Simulation summary

## amorphous In-Ga-Zn oxide (In:Ga:Zn = 3:1:1), In atom (bonded to 5 O at 2.08 to 2.28 Å), defect-free, quenched sample 8
DFT (r2SCAN) results
remark: such values missed their lab check, which had only other elements; a learned potential made the glass
¹¹⁵In nuclear quadrupole coupling constant (C_Q): 196 MHz
electric field gradient asymmetry parameter: 0.34

## amorphous In-Ga-O with In:Ga = 2:1, In atom (bonded to 4 O; 3.25 Å from the defect) at an O vacancy holding one H (charge -1; as H on metal; the missing O was bonded to 3 In and 1 Ga; nearest metals In at 1.9 Å, Ga at 2.1 Å, In at 2.1 Å, In at 2.6 Å and In at 3.3 Å)
HSE06 on r2SCAN geometries results
remark: such values missed their lab check, which had only other elements; a learned potential made the glass; the structure isn't a minimum in HSE06; it may ionize in a larger cell; metals trap two of the electrons, and in HSE06 such forms are almost never as stable as charge +1
¹¹⁵In nuclear quadrupole coupling constant (C_Q): 118 MHz

## amorphous In-Ga-Zn oxide (In:Ga:Zn = 4:1:1), In atom (bonded to 5 O; to 6 O without the defect; 2.70 Å from the defect) at an O vacancy holding one H (charge -1; as H on metal; the missing O was bonded to 4 In; nearest metals In at 1.9 Å, In at 1.9 Å, In at 2.2 Å, In at 2.7 Å and In at 3.9 Å)
HSE06 on r2SCAN geometries results
remark: such values missed their lab check, which had only other elements; a learned potential made the glass; it may ionize in a larger cell; metals trap two of the electrons, and in HSE06 such forms are almost never as stable as charge +1
¹¹⁵In nuclear quadrupole coupling constant (C_Q): -197 MHz

## amorphous In-Zn oxide (In:Zn = 2:1), In atom (neighbours O at 2.13, 2.14, 2.18, 2.23 and 2.24 Å; H at 1.95 Å; nearest metal Zn at 3.29 Å; 1.95 Å from the defect) at an O vacancy holding one H (charge -1; as H on metal; the missing O was bonded to 4 In; nearest metals In at 2.0 Å, In at 2.2 Å, In at 2.3 Å, In at 2.6 Å and Zn at 3.5 Å)
HSE06 on r2SCAN geometries results
remark: such values missed their lab check, which had only other elements; a learned potential made the glass; it may ionize in a larger cell; metals trap two of the electrons, and in HSE06 such forms are almost never as stable as charge +1
¹¹⁵In nuclear quadrupole coupling constant (C_Q): -189 MHz
electric field gradient asymmetry parameter: 0.67